First-principles data

Crystal  System  Functional  Remark  Result
amorphous oxide with a metal composition of In:Ga:Zn = 2:3:1  O atom (bonded to 1 In and 2 Ga; 3.66 Å from the defect) at interstitial H (charge -1; as a hydroxyl; nearest metals Ga at 2.5 Å, Ga at 2.7 Å, In at 2.8 Å, In at 3.0 Å and Ga at 3.2 Å)  HSE06 on r2SCAN geometries  such values missed their lab check; a learned potential made the glass; it may ionize in a larger cell; metals trap two of the electrons, and in HSE06 such forms are almost never as stable as charge +1  quadrupole coupling C_Q of ¹⁷O 5.24 MHz
reaction Rh(acac)(cod)* → Rh(cod)* + acac* on Rh(111)  acac: acetylacetonate, cod: 1,5-cyclooctadiene  harmonic transition-state theory on RPBE//rev-vdW-DF2  the reactant is unbound in this method, so this means little  log10 of the forward rate constant in s⁻¹ (200 °C) 12.9; log10 of the forward rate constant in s⁻¹ (300 °C) 13.1; log10 of the forward rate constant in s⁻¹ (400 °C) 13.1
the gas-phase dissociative electron attachment e⁻ + BMe2(OH) → BMe(OH)⁻ + CH3  -  B2GP-PLYP-D3(BJ)//ωB97X-D3(BJ)  not checked against measurements  thermochemical threshold energy at 0 K 4.25 eV
CH₂C(CH₂)C(CH₂)CH₂* dissociation to CH₂C(CH)C(CH₂)CH₂* + H* over the Ru/Si-terminated CsCl-type RuSi(110) slab  -  optB88-vdW//rev-vdW-DF2  the same calculation in rev-vdW-DF2 missed its lab check  activation barrier from the adsorbed reactant 1.03 eV